When the aqueous equilibrium [Ni(H2O)6]²⁺ + C7H3NO4²⁻ ⇌ [Ni(C7H3NO4)(H2O)3] + 3 H2O (ligand, in any protonation state: dipicolinate) is calculated with r2SCAN-D4/SMD//B3LYP-D4 with 12 explicit outer waters (remark: the same calculation in ωB97M-V/SMD missed its lab check; the method's mean absolute error on like measurements is 1.9 log units; a structure keeps a stray imaginary mode), the common logarithm of the equilibrium binding constant at 25 °C is 14.5.
We ran rev-vdW-DF2 on RhCl(PF3)2 on Rh(111) with 5.1 preadsorbed C2H5 per nm² (1.57 nm² cell) (remark: this method missed its lab check on clean surfaces; it may split as it lands) and found that its change in adsorption energy relative to the clean surface (positive = weaker binding) is 1.49 eV.
When the reaction [CH3O3S]* + HfCp(NMe2)3 → NMe2* + [CH3O3S]Hf(C5H5)(NMe2)2* (HfCp(NMe2)3 = (cyclopentadienyl)tris(dimethylamido)hafnium) at a full inhibitor layer of methanesulfonic acid (bound by MeSO3H → CH3SO3* + ½ H2; 5.4 per nm²), less one molecule per cell, on bare Cu(111) (1.48 nm² cell, gas at 10 Pa) is calculated with transition-state theory on optB88-vdW//r2SCAN+rVV10 (remark: not checked against measurements; an unconfirmed saddle; the reference layer relaxed to a lower form; with estimated vibrations), the log10 of the rate constant from the adsorbed state in s⁻¹ at 250 °C is -1.8.
We ran r2SCAN+rVV10 on perovskite LaScO3 ((001) film at +1% biaxial strain, space group P21/m) (remark: not checked against measurements) and found that its elastic strain energy relative to the stress-free state is 13.0 meV per formula unit and its in-plane stress (σxx + σyy)/2 (tensile positive) is 3.0 GPa.
When polar orthorhombic ZrO2 with Ce substituting for 6.25% of the cations ((111) film at -2% biaxial strain, one quasi-random Zr30Ce2O64 cell) is calculated with HSE06 on r2SCAN+rVV10 geometries (remark: not checked against measurements), the calculated bandgap energy (counting any defect levels) is 4.07 eV.
We ran r2SCAN with HSE06 band edges on arsenic in an interstitial position in rutile magnesium fluoride (#136) (remark: a lower state may be missing; an unsure finite-size correction) and found that its zero-phonon line for electron capture in charge state +2 is 4.93 eV, its reorganization energy for electron capture by the q = +2 defect is 2.03 eV, its average vibrational quantum for electron capture by a centre of charge +2 is 50 meV, its lower bound on the Huang–Rhys factor S for electron capture in charge state +2 is 40.8, its classical ΔEb for nonradiative electron capture at charge +2 is 1.04 eV and its 300 K emission peak width (FWHM) for capture of a CBM electron by the +2 charge state is 0.87 eV.
We ran PBE0-D3(BJ)//ωB97X-D3(BJ) on the gas-phase dissociative ionization e⁻ + ZnEtF → ZnF + C2H5⁺ + 2 e⁻ (remark: not checked against measurements) and found that its Eth (thermochemical, 0 K) is 11.04 eV.
We ran HSE06 ΔSCF on r2SCAN geometries on an In atom (neighbours O at 2.13, 2.15, 2.17, 2.25 and 2.38 Å; H at 1.92 Å; nearest metal Ga at 3.14 Å; 1.92 Å from the defect) at an O vacancy holding two H (charge +2; as one H on metal and a hydroxyl; the missing O was bonded to 3 In and 1 Zn; nearest metals In at 2.1 Å, In at 2.1 Å, In at 2.6 Å, Zn at 2.7 Å and Ga at 3.2 Å) in amorphous InGaZnO4 (cooled at 3 K/ps) (remark: not checked against measurements; a learned potential made the glass; without the cell's charged background, about 0.2 eV higher per unit of positive charge) and found that its ΔBE(In 3d) relative to the In mean in the defect-free film is 0.15 eV.
When interstitial Zn in wurtzite AlN (P63mc) is calculated with r²SCAN, the nearest-neighbour distance dNN of Zn (neighbour: N), charge 0 is 1.91 angstrom.
We ran r2SCAN+rVV10 on the reaction O-H* + HfCp2Cl2 → O-Hf(C5H5)Cl2* + CpH (HfCp2Cl2 = dichlorobis(cyclopentadienyl)hafnium) on a-SiO2 with a surface OH coverage of 4.1 per nm² (1.45 nm² cell) (remark: includes a surface proton's move; one patch of a glass that a learned potential made; the slab has a lower form) and found that its bond distance of the new Hf-O bond in the final state is 2.26 angstrom.
When carbon occupying one selenium site in a single layer of 2H-WSe2 in vacuum with both in-plane lattice constants reduced by 2% is calculated with rev-vdW-DF2 (remark: not checked against measurements), the formation energy when neutral (from graphite and solid Se) is 2.82 eV.
When the reaction [CHO2]* + HfCp(NMe2)3 → NMe2* + [CHO2]Hf(C5H5)(NMe2)2* (HfCp(NMe2)3 = (cyclopentadienyl)tris(dimethylamido)hafnium) at a full inhibitor layer of HCOOH (bound by HCOOH → CHO2* + ½ H2; 7.6 per nm²) on clean Ru(0001) (1.57 nm² cell, gas at 10 Pa) is calculated with transition-state theory on rev-vdW-DF2//r2SCAN+rVV10 (remark: not checked against measurements; a surface atom is drawn up, over an unknown barrier; from a constrained structure, not a true saddle; its electronic state is in doubt; with estimated vibrations), the log10 of the rate constant from the adsorbed state in s⁻¹ at 250 °C is -32.7.
We ran LAK on r2SCAN geometries on an O atom (bonded to 1 In and 2 Zn; 3.00 Å from the defect) at interstitial H (charge -1; as H on metal; nearest metals Ga at 1.6 Å, Zn at 2.1 Å, In at 2.7 Å, Zn at 3.2 Å and Ga at 3.3 Å) in amorphous In-Ga-Zn oxide (In:Ga:Zn = 1:3:6) (remark: such values missed their lab check; a learned potential made the glass; usually not the lowest form at this charge; includes a lasting rearrangement of the glass) and found that its C_Q(¹⁷O) is 4.89 MHz.
We ran transition-state theory on rev-vdW-DF2//r2SCAN+rVV10 on PH3 adsorbed on bare Si(100), with buckled dimers (p(2×2)) (1.18 nm² cell) (remark: this method missed its lab check on desorption) and found that its Arrhenius Ea for molecular desorption at 250 °C is 1.00 eV, its log10 k_des (k_des in s⁻¹) for desorption of the intact molecule at 150 °C is 3.7, its log10 k_des (k_des in s⁻¹) for desorption of the intact molecule at 250 °C is 6.0, its log10 k_des (k_des in s⁻¹) for desorption of the intact molecule at 350 °C is 7.5 and its log10 k_des (k_des in s⁻¹) for desorption of the intact molecule at 450 °C is 8.6.
We ran harmonic transition-state theory on rev-vdW-DF2 on the elementary step CH2CH* → CH2* + CH* on NiSi(111) with mixed Ni/Si termination (remark: this method missed its lab check on barriers; the barrier may be too low, as DFT didn't follow the whole path) and found that its lg(k_fwd/s⁻¹) at 200 °C is -6.3, its lg(k_fwd/s⁻¹) at 300 °C is -2.9, its lg(k_fwd/s⁻¹) at 400 °C is -0.5 and its log10 kb (s⁻¹ per site, unit coverages) at 300 °C is -0.2.
When calcium incorporated on the magnesium sublattice in rock-salt magnesium oxide (neutral, 1e20 defects/cm³, 300 K, relaxation-time approximation) is calculated with HSE06 (partly with r2SCAN force constants) + T-matrix and Boltzmann transport (remark: the same calculation in r2SCAN missed its lab check), the frequency below which phonons carry 50% of the heat is 5.9 THz and the cutoff phonon mean free path for 50% accumulation of κ_lat is 39 nm.